First-principles data

Within HSE06 ΔSCF on r2SCAN geometries, interstitial Ta in 4H-SiC (P63mc) (4H polytype, charge -1, atom: Si with 4 C at 1.87 to 2.03 Å and 1 Ta at 2.39 Å, 2.4 Å from the defect) (remark: such values missed their lab check; the frozen core may make Si's shifts 10 to 20% too large) is found to have a ΔEB(Si 2p) relative to the same site in the perfect lattice of -0.70 eV and a Si 2p binding energy minus its site-averaged value in the defect-free lattice of -0.72 eV. CF2 adsorbed on bare bixbyite Y2O3(111) (coverage 0.52 per nm², intact) was studied in RPBE-D3//r2SCAN+rVV10 (remark: not checked against measurements; at best metastable, as a reacted form is lower in r2SCAN+rVV10), where its E_ads (negative for stable adsorption) equals -1.71 eV. Within r2SCAN ΔSCF, a Ga atom (neighbours O at 1.82, 1.84, 1.85 and 1.90 Å; nearest metal Ga at 3.01 Å; 3.55 Å from the defect) at interstitial H (charge +1; as a hydroxyl; nearest metals Ga at 2.4 Å, In at 2.6 Å, Ga at 2.8 Å, Ga at 2.9 Å and Zn at 3.0 Å) in amorphous InGaZnO4 (remark: not checked against measurements; a learned potential made the glass; includes a lasting rearrangement of the glass; without the cell's charged background, about 0.2 eV higher per unit of positive charge) is found to have a Ga 2p core-level binding energy shift relative to the Ga average in the defect-free film of 0.29 eV. A Ga atom (bonded to 4 O; 3.96 Å from the defect) at an O vacancy holding one H (charge -1; as H on metal; the missing O was bonded to 1 Ga and 3 Zn; nearest metals Zn at 1.4 Å, Zn at 1.4 Å, Zn at 1.6 Å, Zn at 3.4 Å and Zn at 3.4 Å) in amorphous 1:3:6 indium-gallium-zinc oxide was studied in HSE06 on r2SCAN geometries (remark: such values missed their lab check; a learned potential made the glass; metals trap two of the electrons, and in HSE06 such forms are almost never as stable as charge +1), where its ⁷¹Ga QCC (C_Q) equals -21.9 MHz. SiH3 on the Si-terminated (10-12) surface of TaSi2 precovered with 9.2 Cl/nm² (periodic surface cell of 1.53 square nanometres) was studied in rev-vdW-DF2 (remark: the surface itself rearranges; the layer rearranges into a higher form than its reference, and a lower one may exist; may include a further rebuilding of the surface; the layer is metastable), where its net QTAIM charge on the adsorbate equals -0.01 e, its adsorption-induced work function change equals -0.13 eV and its highest unscaled harmonic adsorbate frequency ω_max equals 2230 cm-1. A Hf atom (in C9H24HfN3; bonded to 3 N, and to Ge of the surface) of the adsorbed product of the step Ge-H* + Hf(NEtMe)4 → Ge-Hf(NEtMe)3* + HNEtMe on Ge(100)-(2×1):H with H–Ge–Ge–H dimers (at a coverage of 0.78/nm²) was studied in PBEsol ΔSCF on r2SCAN+rVV10 geometries (remark: its lab check passed, but had no case like this; its calibration, in a metal, may not carry over; the product may have lower forms; less sure for a transition metal in a compound), where its Hf 4f7/2 XPS peak position on a binding-energy scale zeroed at the adsorbate-free surface's vacuum level and calibrated with one measured line equals 19.70 eV. As on N's site next to a vacancy of N in wurtzite AlN (P63mc) (in the lowest form on its migration path) was studied in GGA-PBEsol (remark: a rival form or path lies close; not checked against measurements), where its Ω_rel for q = +1 with EF at the valence-band maximum equals 15.6 Å³ and its V_rel (q = +1, EF = CBM) equals 22.2 Å³. Within rev-vdW-DF2//r2SCAN+rVV10, the reaction MoCl5 → MoCl4* + Cl* at a full inhibitor layer of bis(dimethylamino)dimethylsilane (bound by SiMe2(NMe2)2 + 2 H* → SiC4H13N* + C2H7N; 2.0 per nm²) on amorphous WO3 with 4.1 OH per nm² (a model of tungsten's native oxide) (1.46 nm² cell) (remark: not checked against measurements; a product has no bond to the surface, and might desorb; one patch of a glass that a learned potential made; other bonds change too; the reference layer relaxed to a lower form) is found to have a reaction energy with the products still adsorbed, referenced to the separated reactants of -1.01 eV. A surface O atom (bonded to 3 Ru, and to Mo of the adsorbate; 0.2 Å above the adsorbate-free surface's top heavy atom) beside reacted Mo(C6H6)2 (split into C6H6Mo (on O and Ru) and C6H6 (with no bond to the surface)) on Ru(0001)-(2×2) with 0.25 ML of O in hcp sites (at a coverage of 0.99/nm²) was studied in r2SCAN ΔSCF on r2SCAN+rVV10 geometries (remark: its lab check passed, but had no case like this; other products may be lower), where its BE(O 1s) relative to the Fermi edge with single-line experimental calibration equals 530.72 eV. CH3CCHC(C)O adsorbed on the Mo(321) surface was studied in optB88-vdW//rev-vdW-DF2 (remark: the same calculation in rev-vdW-DF2 missed its lab check), where its energy of formation from CH4(g), H2O(g) and H2(g) equals 3.20 eV. Within GGA-PBEsol, the band of the bend of SiH bonded to three Si (6 modes per cell) at the reacting site before the step Si-H* + Si(nPr)Cl3 → Si-Si(nPr)Cl2* + HCl on Si(100)-(2×1):H with one H bonded to each Si of every dimer (slab model with a cell area of 1.2 nm²) (remark: not checked against measurements; rough, from few k-points) is found to have a sum of the two in-plane components of the infrared intensity per cell of 1700 km/mol. HfCp(NMe2)3 adsorbed on fluorinated monoclinic HfO2(-111), with 18.3 F per nm² (0.76 intact molecules per nm²) was studied in HSE06-D3//r2SCAN+rVV10 (remark: not checked against measurements; the surface is metastable, as it has a lower form; a bond of the surface opens), where its E_ads (negative for stable adsorption) equals -2.06 eV. the fragmentation of an isolated Ni(PF3)2 molecule into Ni(PF3)⁻ and PF3 upon electron attachment was studied in B2GP-PLYP-D3(BJ)//ωB97X-D3(BJ) (remark: not checked against measurements), where its thermochemical threshold at 0 K equals 0.78 eV. Within ωB97M-V//ωB97X-D3(BJ), the metathesis reaction SiBr4 + SiH2Cl2 → SiBr3Cl + SiH2BrCl in the gas phase (remark: not checked against measurements) is found to have an enthalpy change from reactants to products at 298 K of -0.7 kJ/mol, a Gibbs free energy of the products relative to the reactants at 100 °C and 1 bar of -7.9 kJ/mol, a Gibbs free energy of the products relative to the reactants at 200 °C and 1 bar of -10.1 kJ/mol, a Gibbs free energy of the products relative to the reactants at 300 °C and 1 bar of -12.2 kJ/mol and a Gibbs free energy of the products relative to the reactants at 400 °C and 1 bar of -14.4 kJ/mol. Within r²SCAN, Li2MgIn (Fm-3m) (remark: not checked against measurements) is found to have a Li s contribution to the projected density of states at the Fermi level of 4 %, a percentage Li p character of the projected density of states at the Fermi level of 8 %, a Mg s contribution to the projected density of states at the Fermi level of 8 %, a percentage Mg p character of the projected density of states at the Fermi level of 6 %, an In s contribution to the projected density of states at the Fermi level of 4 % and a percentage In p character of the projected density of states at the Fermi level of 70 %. the cadmium–tungsten neutral-atom pair in isolation (lowest-energy state found, with respect to the isolated atoms) was studied in scalar-relativistic PBE0 (remark: not checked against measurements), where its interatomic potential at 0.4 Å equals 7924.6 eV, its interatomic potential at 0.45 Å equals 5466.8 eV, its interatomic potential at 0.5 Å equals 3872.9 eV, its interatomic potential at 0.6 Å equals 2098.7 eV, its interatomic potential at 0.7 Å equals 1202.0 eV and its interatomic potential at 0.8 Å equals 703.5 eV.